{"compound": "Ni₆SnSe₂", "space_group": "I4mm", "method": "r2SCAN", "density of states N(E) averaged over approximately E_F ± 0.2 eV [states/eV per atom]": 0.620}
{"compound": "B₂NP", "space_group": "R3m", "method": "PBEsol", "remark": "without LO-TO splitting", "highest Γ-point phonon frequency [cm^-1]": 1071}
{"compound": "ThCr2Si2-type LaCo2P2", "space_group": "I4/mmm", "method": "r2SCAN+rVV10", "remark": "doubtful: the average over energy may be far from the value at the Fermi level itself, and can even change the other way", "spin polarization near the Fermi level [%]": 26.36}
{"compound": "Sr5CaHfO8", "space_group": "Immm", "method": "r2SCAN", "computed energy band gap [eV]": 4.18}
{"compound": "Pb₂HgS₂I₂", "space_group": "C2/m", "system": "(010) surface plane, 8.9 Å slab", "method": "r2SCAN", "electron affinity (EA) [eV]": 3.48}
{"compound": "Au5Al", "system": "(10-10) film, about 13 Å thick ({11-20} on the underlying hexagonal axes), with Ag for the outermost Au", "method": "HSE06", "computed energy band gap [eV]": 0.00}
{"compound": "KBa₂TlI₆", "space_group": "R3", "system": "neutral I vacancy (site 1 of 2), cell size N_atoms = 30", "method": "HSE06", "computed largest energy gap near the Fermi level [eV]": 3.027, "computed energy gap between occupied and unoccupied states [eV]": 0.976, "net spin magnetic moment per cell [Bohr magnetons]": 1, "maximum spin magnetic moment on a single atom [Bohr magnetons]": 0.231}
{"compound": "Nb₂TiGe₂", "space_group": "P4/mbm", "method": "TPSS", "remark": "doubtful: it includes the strain energy of another functional's geometry", "enthalpy of formation [eV atom⁻¹]": -0.62}